{"compound": "CaTi2S4", "space_group": "Imma", "method": "PET-OMat-S (machine-learned potential)", "GH [GPa]": 30.55, "E_VRH [GPa]": 80.32, "total-energy difference E − E_P2/m [meV/atom]": 180.0, "Poisson's ratio νH in the Hill approximation": 0.315, "longitudinal wave speed cL in a polycrystal [km/s]": 6.225, "transverse elastic wave velocity in the polycrystal [km/s]": 3.237}
{"compound": "Hg4ZnTe5", "space_group": "#119", "system": "biaxial ε∥ = +2.25%, (110) plane", "method": "AM05", "strain-induced change in total energy [meV/atom]": 4.305, "mean in-plane stress σ∥ (positive = tensile) [GPa]": 0.878}
{"compound": "Zr3Si5C8", "space_group": "P-4", "method": "rSCAN", "electron band mass [m0]": 0.50}
{"compound": "Pb2ZrHfO6", "space_group": "P4/mmm", "method": "DFT-PBEsol", "volume [A^3/atom]": 14}
{"compound": "WV5N6", "space_group": "C2/m", "method": "MACE-MPA-0 (machine-learned potential)", "ΔEf [eV atom⁻¹]": -0.9}
{"compound": "WNi", "space_group": "#123", "system": "biaxial ε∥ = -0.8%, (001) plane", "method": "CHGNet 0.3.0 (machine-learned potential)", "lowest ω_opt(Γ) (< 0 if imaginary) [1/cm]": 109.4}
{"compound": "HfZrS2Se2", "system": "isolated sheet, +1.5% in-plane biaxial strain", "method": "PBE0@PBE", "electron affinity χ [eV]": 4.4}
{"compound": "NbWB2", "space_group": "#38", "method": "DFT-PBEsol", "volume [A^3/atom]": 11}
{"compound": "CrBi2S2Te2", "system": "sheet, +3% biaxial strain in its plane", "method": "DFT-PBE", "avg. NN distance rNN [angstrom]": 2.835, "thickness d from the bottommost to the topmost atom [angstrom]": 9.798, "minimum first-shell distance around Bi [angstrom]": 2.757, "distance from Bi to its farthest first-shell neighbor [angstrom]": 3.089}
{"compound": "wurtzite GaN", "space_group": "P63mc", "method": "GW (G0W0@PBE)", "calculated E_gap [eV]": 2.9, "lab value": "band gap 3.4 eV (bulk)"}
{"compound": "Mg2PI", "space_group": "#160", "method": "HSE06@PBE", "calculated E_gap [eV]": 2.0}
{"compound": "BaAl2HfO6", "space_group": "#155", "system": "4.5 GPa", "method": "HSE06@PBE", "calculated minimum direct band gap [eV]": 5.055}
{"compound": "HgZnS2", "space_group": "#164", "method": "rev-vdW-DF2", "calculated minimum direct band gap [eV]": 0.452}
{"compound": "B20 CoSi", "space_group": "P213", "system": "+1.2% biaxial strain in the (001) plane", "method": "MACE-MPA-0 (machine-learned potential)", "lowest ω_opt(Γ) (< 0 if imaginary) [1/cm]": 163.2}
{"compound": "Zr2PtCu", "space_group": "#123", "method": "DFT-PBEsol", "ΔEf [eV atom⁻¹]": -0.5}
{"compound": "TiGeSi", "space_group": "F222", "system": "-2% uniaxial strain along [001]", "method": "DFT-PBE", "distance from Ti to its farthest first-shell neighbor [angstrom]": 2.862, "average transverse strain [%]": 0.401}
{"compound": "HgB2TiO6", "space_group": "#148", "method": "GW (G0W0@PBEsol)", "calculated minimum direct band gap [eV]": 4.204}
{"compound": "PtAgCu2", "space_group": "P2", "method": "DFT-PBEsol", "ΔEf [eV atom⁻¹]": 0.0}
{"compound": "CoAl3", "space_group": "#123", "method": "RPBE", "ΔEf [eV atom⁻¹]": -0.2, "lab value": "CoAl3 (phase not stated): formation enthalpy -36.4 kcal/mol (298 K)"}
{"compound": "HfTa2Nb2C5", "space_group": "#166", "method": "DFT-PBE", "ΔEf [eV atom⁻¹]": -0.7}
{"compound": "NbZr2O6", "space_group": "#139", "system": "biaxial ε∥ = +3.6%, (110) plane", "method": "PET-OMat-S (machine-learned potential)", "strain-induced change in total energy [meV/atom]": 46.29, "mean in-plane stress σ∥ (positive = tensile) [GPa]": 18.20}
{"compound": "CsLaZr2O6", "space_group": "#38", "method": "DFT-PBE", "lattice parameter a [angstrom]": 8.403, "unit cell dimension b [angstrom]": 5.941, "unit cell dimension c [angstrom]": 5.999, "density [g cm⁻³]": 6.102, "avg. NN distance rNN [angstrom]": 2.213, "minimum first-shell distance around Cs [angstrom]": 2.971}
{"compound": "MgSnO2", "space_group": "#99", "method": "HSE06@PBE", "calculated E_gap [eV]": 2.3}
{"compound": "MgZnGaAl3O8", "space_group": "#160", "system": "biaxial ε∥ = -0.8%, (0001) plane", "method": "DFT-PBEsol", "strain-induced change in total energy [meV/atom]": 1.753, "mean in-plane stress σ∥ (positive = tensile) [GPa]": -3.318}
{"compound": "aluminum orthotantalate (AlTaO4)", "space_group": "#36", "method": "DFT-PBE", "remark": "doubtful", "directional harmonic mean hole mass ⟨1/mh*⟩⁻¹ [m0]": 1.385}
{"compound": "K3B2Nb3O12", "space_group": "#157", "system": "biaxial ε∥ = +1.6%, (0001) plane", "method": "DFT-PBEsol", "electron band mass [m0]": 0.54}
{"compound": "Si3N2P2", "space_group": "#11", "method": "DFT-PBE", "remark": "doubtful: it includes the strain energy of another functional's geometry", "ΔEf [eV atom⁻¹]": -0.3}
{"compound": "Fe2CoAl", "space_group": "#123", "method": "MACE-MPA-0 (machine-learned potential)", "remark": "doubtful: it relaxed to a cell whose proportions differ from the given one's by over 8%; without LO-TO splitting", "highest Γ-point phonon frequency [1/cm]": 293}
{"compound": "LiSbHf2O6", "space_group": "#121", "system": "4 GPa", "method": "HSE06@PBE", "calculated E_gap [eV]": 2.7}
{"compound": "TlCl", "space_group": "Fm-3m", "system": "+2.25% shear strain between [110] and [001]", "method": "HSE06@PBE", "calculated minimum direct band gap [eV]": 3.230, "lab value": "unstrained TlCl (Pm-3m): smallest direct gap 3.42 eV"}
{"compound": "zinc-blende GaSb", "space_group": "F-43m", "system": "at 3 GPa", "method": "DFT-PBEsol", "electron band mass [m0]": 0.02, "lab value": "GaSb (zincblende, F-43m) at ambient pressure: electron mass 0.041 m_e (295 K)"}
{"compound": "ZrPdGe2Si2", "space_group": "C2", "system": "on the lattice of ZrNiGe2Si2", "method": "DFT-PBEsol", "calculated E_gap [eV]": 0.0}